compound  space group  system  theory  remark  result
triclinic La2B4O9  P-1  mobile electrons  r2SCAN + SOC  The electrons are so heavy that they may hop rather than move in bands, which the calculation assumes  largest ratio of power factor to scattering time at 300 K 2.8 ×10¹⁰ W/(m K² s); largest ratio of power factor to scattering time at 600 K 2.0 ×10¹⁰ W/(m K² s); largest ratio of power factor to scattering time at 900 K 1.5 ×10¹⁰ W/(m K² s)
orthorhombic Ag2HgSI2  Cmc21  mobile holes (h⁺)  HSE06 + SOC  -  largest ratio of power factor to scattering time at 300 K 6.2 ×10¹⁰ W/(m K² s); largest ratio of power factor to scattering time at 600 K 17 ×10¹⁰ W/(m K² s); largest ratio of power factor to scattering time at 900 K 24 ×10¹⁰ W/(m K² s)
defect chalcopyrite HgGa2Te4  -  mobile electrons  HSE06 + SOC  -  largest ratio of power factor to scattering time at 300 K 6.9 ×10¹⁰ W/(m K² s); largest ratio of power factor to scattering time at 600 K 21 ×10¹⁰ W/(m K² s); largest ratio of power factor to scattering time at 900 K 40 ×10¹⁰ W/(m K² s)
BiSb7Te12  C2/m  electrons  r2SCAN + SOC  The undoped crystal's own electrons and holes change the coefficient by 10 μV/K or more up to 10¹⁸ per cm³ at 300 K, up to 10¹⁹ at 600 K and up to 10²⁰ at 900 K, and the second set's often at heavier doping and lower temperature too. Those values, of which some even have their sign reversed, hang on the gap, and on giving electrons and holes the same relaxation time. r2SCAN usually makes a gap too narrow. In the DFT code and without spin-orbit coupling, HSE06 gives these bands a gap of 0.48 eV  (S²σ/τ)_max at T = 900 K subject to abs(S) ≥ 100 μV/K 15 ×10¹⁰ W/(m K² s)
monoclinic V2O5  C2/m  mobile holes (h⁺)  HSE06 + SOC  -  largest ratio of power factor to scattering time at 300 K 27 ×10¹⁰ W/(m K² s); largest ratio of power factor to scattering time at 600 K 44 ×10¹⁰ W/(m K² s); largest ratio of power factor to scattering time at 900 K 55 ×10¹⁰ W/(m K² s)
Ag5(AsO4)F2  Amm2  holes  r2SCAN + SOC  The undoped crystal's own electrons and holes change the coefficient by 10 μV/K or more up to 10²⁰ per cm³ at 300 K, up to 10²⁰ at 600 K and up to 10²¹ at 900 K, and the second set's often at heavier doping and lower temperature too. Those values, of which some even have their sign reversed, hang on the gap, and on giving electrons and holes the same relaxation time. r2SCAN usually makes a gap too narrow. HSE06 gives these bands a gap of 1.15 eV  largest ratio of power factor to scattering time at 300 K 15 ×10¹⁰ W/(m K² s); largest ratio of power factor to scattering time at 600 K 25 ×10¹⁰ W/(m K² s); largest ratio of power factor to scattering time at 900 K 23 ×10¹⁰ W/(m K² s)
triclinic Sr2P2TeO9  P-1  mobile electrons  HSE06 + SOC  -  largest ratio of power factor to scattering time at 300 K 7.0 ×10¹⁰ W/(m K² s); largest ratio of power factor to scattering time at 600 K 12 ×10¹⁰ W/(m K² s); largest ratio of power factor to scattering time at 900 K 15 ×10¹⁰ W/(m K² s)
Sr5CaSe6  C2/m  holes  r2SCAN + SOC  -  largest ratio of power factor to scattering time at 300 K 6.3 ×10¹⁰ W/(m K² s); largest ratio of power factor to scattering time at 600 K 17 ×10¹⁰ W/(m K² s); largest ratio of power factor to scattering time at 900 K 32 ×10¹⁰ W/(m K² s)
Ca5Te4Se  Immm  holes  r2SCAN + SOC  -  largest ratio of power factor to scattering time at 300 K 4.3 ×10¹⁰ W/(m K² s); largest ratio of power factor to scattering time at 600 K 12 ×10¹⁰ W/(m K² s); largest ratio of power factor to scattering time at 900 K 20 ×10¹⁰ W/(m K² s)
cubic In7AlP8  F-43m  mobile holes (h⁺)  HSE06 + SOC  -  largest ratio of power factor to scattering time at 300 K 14 ×10¹⁰ W/(m K² s); largest ratio of power factor to scattering time at 600 K 42 ×10¹⁰ W/(m K² s); largest ratio of power factor to scattering time at 900 K 69 ×10¹⁰ W/(m K² s)
monoclinic YSc3S6  P21/m  mobile holes (h⁺)  HSE06 + SOC  -  largest ratio of power factor to scattering time at 300 K 4.7 ×10¹⁰ W/(m K² s); largest ratio of power factor to scattering time at 600 K 10 ×10¹⁰ W/(m K² s); largest ratio of power factor to scattering time at 900 K 15 ×10¹⁰ W/(m K² s)
tetragonal Li4NH  I41/a  mobile electrons  HSE06 + SOC  -  (S²σ/τ)_max at T = 300 K subject to abs(S) ≥ 100 μV/K 2.9 ×10¹⁰ W/(m K² s)